Calculated properties

CsOH (Cmc2₁, orthorhombic) by r2SCAN+rVV10 => pressure derivative of the average refractive index (dn/dP) 20.65 10⁻³ per GPa, maximum stress-optic constant C 11.5 per TPa, maximum M2 (longitudinal acoustic mode) 16.45 10⁻¹⁵ s³/kg, Brillouin figure (n⁷p²/ρv)_max 180.4 10⁻⁹ m² s/kg
RbBO₂ (R-3c, rhombohedral) by r2SCAN+rVV10 => pressure derivative of the average refractive index (dn/dP) 12.23 10⁻³ per GPa, maximum stress-optic constant C 7.29 per TPa, maximum M2 (longitudinal acoustic mode) 6.60 10⁻¹⁵ s³/kg, Brillouin figure (n⁷p²/ρv)_max 113.4 10⁻⁹ m² s/kg
RaAsS3 (P21/c) by r2SCAN+rVV10 => pressure derivative of the average refractive index (dn/dP) 60.52 10⁻³ per GPa, maximum stress-optic constant C 34.29 per TPa, maximum M2 (longitudinal acoustic mode) 203.8 10⁻¹⁵ s³/kg, Brillouin figure (n⁷p²/ρv)_max 2389.5 10⁻⁹ m² s/kg
CsRbAu₂ (R-3m, rhombohedral) by r2SCAN+rVV10 => pressure derivative of the average refractive index (dn/dP) 80.81 10⁻³ per GPa, maximum M2 (longitudinal acoustic mode) 239.47 10⁻¹⁵ s³/kg, Brillouin figure (n⁷p²/ρv)_max 882.3 10⁻⁹ m² s/kg
NaAsH₂ (C2, monoclinic) by r2SCAN+rVV10 => pressure derivative of the average refractive index (dn/dP) 42.37 10⁻³ per GPa, maximum stress-optic constant C 50.25 per TPa, maximum M2 (longitudinal acoustic mode) 107.89 10⁻¹⁵ s³/kg, Brillouin figure (n⁷p²/ρv)_max 1090 10⁻⁹ m² s/kg
KInO2 (R-3m) by r2SCAN+rVV10 => pressure derivative of the average refractive index (dn/dP) -1.31 10⁻³ per GPa, maximum stress-optic constant C 4.6 per TPa, maximum M2 (longitudinal acoustic mode) 1.51 10⁻¹⁵ s³/kg, Brillouin figure (n⁷p²/ρv)_max 35.7 10⁻⁹ m² s/kg
Ba₂RuH₆ (Fm-3m, cubic) by r2SCAN+rVV10 => pressure derivative of the average refractive index (dn/dP) 11.28 10⁻³ per GPa, maximum stress-optic constant C 11.94 per TPa, maximum M2 (longitudinal acoustic mode) 9.49 10⁻¹⁵ s³/kg, Brillouin figure (n⁷p²/ρv)_max 158 10⁻⁹ m² s/kg
Cs₂SiTe₄ (C2/m, monoclinic) by r2SCAN+rVV10 => pressure derivative of the average refractive index (dn/dP) 98.70 10⁻³ per GPa, maximum M2 (longitudinal acoustic mode) 358.98 10⁻¹⁵ s³/kg, Brillouin figure (n⁷p²/ρv)_max 4853.1 10⁻⁹ m² s/kg